Calculated properties

crystal & case & functional & remark & result \\
\hline
H interstitial in amorphous In-Ga-Zn-O (In:Ga:Zn = 1:1:4) & S2 (156-atom structural model) & HISS + transition-state theory with r2SCAN prefactors & a learned potential made the glass; the activation energy is too high, to judge by measurements & log₁₀(D₀ / cm² s⁻¹) for charge state +1, 100–400 °C -2.0 \\
H interstitial defect in amorphous Ga2O3 & S6 (180-atom structural model) & HSE06 + transition-state theory with r2SCAN prefactors & a learned potential made the glass; the activation energy is too high, to judge by measurements & log₁₀(D₀ / cm² s⁻¹) for charge state +1, 100–400 °C -1.4 \\
vacant O site in amorphous In–Ga oxide (In:Ga = 2:1) & S7 (180-atom structural model) & HSE06 + transition-state theory with r2SCAN prefactors & a learned potential made the glass; not checked against measurements; corrected for the glass's own relaxation & log₁₀(D₀ / cm² s⁻¹) for charge state +2, 100–400 °C -0.6 \\
V_O defect in amorphous In-Ga-Zn oxide, In/Ga/Zn = 1/3/2 & S5 (168-atom structural model) & DD-PBE0 + transition-state theory with r2SCAN prefactors & a learned potential made the glass; not checked against measurements & log₁₀(D₀ / cm² s⁻¹) for charge state +2, 100–400 °C -0.8 \\